First-principles data

formula; symmetry; system; functional; remark; theoretical band gap [eV]; lab value
ZrHPO4F2; C2/m; -; hybrid DFT (HSE06); -; 6.46; -
InSbTe; P-3m1; -; r2SCAN+rVV10; -; 0.00; -
ZrSi2-type titanium digermanide; -; no spin; DFT (r2SCAN); -; 0.00; TiGe2 (Fddd): band gap = 0 eV (metallic, no gap)
MnPdGa; I4mm; -; DFT (r2SCAN); -; 0.00; -
Cu6Ni2Al3GeS12; I-4; -; DFT (r2SCAN); -; 0.00; -
Gd3Al5O12; Ia-3d; -; hybrid DFT (HSE06); -; 5.99; optical gap = 5.87 eV (garnet, UV/vis absorption)
AuCu2Ge; P6_3/mmc; -; DFT (r2SCAN); -; 0.00; -
MnCoGdSrO6; P1; -; r2SCAN+U; -; 0.97; -
Ga5Ge2; Cmc2_1; -; DFT (r2SCAN); -; 0.24; -
PmS2; P2_1/c; -; hybrid DFT (HSE06); 4f levels left out; 1.07; -
Sn2RhSc; Pbam; no spin; DFT (r2SCAN); -; 0.00; -
SnSr2Ge; Amm2; -; r2SCAN+rVV10; -; 0.00; -
Mn3ZnCuLiO8; P2_13; -; r2SCAN+U; -; 0.57; -
yttrium borate; R-3c; -; DFT (r2SCAN); -; 5.80; -
spinel Ti2SiN4; -; -; DFT (r2SCAN); -; 0.00; -
NiCdMg3Ca2S7; R3m; -; hybrid DFT (HSE06); -; 2.64; -
LiHg2Ni4AlO8; P2/m; -; r2SCAN+U; -; 0.55; -
PmP2O6Br; P4_32_12; -; DFT (r2SCAN); 4f levels left out; 5.59; -
1T-GeS2; P-3m1; -; hybrid DFT (HSE06); -; 1.36; GeS2 (amorphous): optical gap = 3.2 eV (298 K, approximate)
FeAl3O6; P-6m2; -; hybrid DFT (HSE06); -; 3.12; -
Cu15O20As2; P-1; -; hybrid DFT (HSE06); -; 1.96; -
MgCr(CO3)2; P-1; -; HSE06+D3; -; 3.82; -
TiP3N6; P-62c; -; r2SCAN+rVV10; -; 0.00; -
RhReP2; P2_1/m; -; r2SCAN+rVV10; -; 0.00; -